Calculated properties

compound; symmetry; case; functional; result
cubic HfPdCuIn; F4̄3m; (110)-plane biaxial strain: +3%; HSE03; lowest q = 0 optical phonon frequency ν_opt (minus sign if imaginary) 84.31 cm⁻¹
rhombohedral Ga₅N₂P₂As; R3m; -; DFT (PBEsol); lowest q = 0 optical phonon frequency ν_opt (minus sign if imaginary) 49.39 cm⁻¹
TiV5; P-3m1; -; DFT (PBEsol); lowest q = 0 optical phonon frequency ν_opt (minus sign if imaginary) 93.33 cm⁻¹
triclinic selenium disulphide (SeS₂); P1; -; SevenNet-l3i5+D3(BJ) (machine-learned potential); lowest q = 0 optical phonon frequency ν_opt (minus sign if imaginary) 29.28 cm⁻¹
ZrCu5P; P4/mmm; -; PET-MAD-S 1.6 (machine-learned potential); lowest q = 0 optical phonon frequency ν_opt (minus sign if imaginary) -52.61 cm⁻¹
hexagonal Sc₄InN₂S; P6̄m2; -; DFT (PBEsol); "lowest q = 0 optical phonon frequency ν_opt (minus sign if imaginary) 77.89 cm⁻¹; phonon resistivity ρph parallel to c at T = 300 K 318.1 uOhm cm; λ 0.318; mean free path le of conduction electrons at 300 K 6.858 nm"
trigonal Mo₂Zn; P3̄m1; -; HSE03; lowest q = 0 optical phonon frequency ν_opt (minus sign if imaginary) 127.3 cm⁻¹
hexagonal triiodoborane (BI₃); P6₃/m; external pressure of 8 GPa; r²SCAN+D3(BJ); lowest q = 0 optical phonon frequency ν_opt (minus sign if imaginary) 56.32 cm⁻¹
orthorhombic Mo₂TiSi₃; Amm2; -; HSE06 hybrid DFT; lowest q = 0 optical phonon frequency ν_opt (minus sign if imaginary) 120.8 cm⁻¹
orthorhombic LaCuGa₂Al; Imm2; -; SevenNet-l3i5 (machine-learned potential); lowest q = 0 optical phonon frequency ν_opt (minus sign if imaginary) 51.34 cm⁻¹
SrTiF6; R-3m; -; PET-MAD-S 1.6+D3(BJ) (machine-learned potential); lowest q = 0 optical phonon frequency ν_opt (minus sign if imaginary) -69.47 cm⁻¹
cubic Zr₆PtCu; Pm3̄; -; DFT (PBEsol); lowest q = 0 optical phonon frequency ν_opt (minus sign if imaginary) 95.42 cm⁻¹
trigonal Cd₂OSe; P3m1; external pressure of 1 GPa; r2SCAN meta-GGA; lowest q = 0 optical phonon frequency ν_opt (minus sign if imaginary) 31.90 cm⁻¹
rhombohedral TlAsS₂; R3m; -; DFT-LDA; lowest q = 0 optical phonon frequency ν_opt (minus sign if imaginary) 53.72 cm⁻¹
orthorhombic ZrV₃CN₃; Amm2; -; DFT (PBEsol); lowest q = 0 optical phonon frequency ν_opt (minus sign if imaginary) -58.20 cm⁻¹
Ca2PtGaN; P4/mmm; -; HSE06 hybrid DFT; lowest q = 0 optical phonon frequency ν_opt (minus sign if imaginary) -46.01 cm⁻¹